* SrMgIrGe2 (space group I-4m2), neutral Ge-on-Ir antisite, 25-atom cell, from the pure elements: HSE (remark: doubtful: it includes the strain energy of another functional's geometry) defect formation energy 0.2 eV
* CuLaSrSe3 (space group #2), neutral Cu vacancy defect (VCu), 36-atom supercell, referenced to the pure elements: r²SCAN+SOC (remark: doubtful: it includes the strain energy of another functional's geometry) defect formation energy 0.6 eV
* Ti4N (space group Cmmm), neutral Ti vacancy (14-fold site), 30-atom cell, Ti-rich: AM05 (remark: doubtful: it includes the strain energy of another functional's geometry) defect formation energy 3.4 eV
* Zn4Rh3Mn (space group #123), neutral Mn on the Zn site (MnZn) (next to 8 Rh and 6 Zn), 32-atom supercell, referenced to the pure elements: r²SCAN defect formation energy 0.0 eV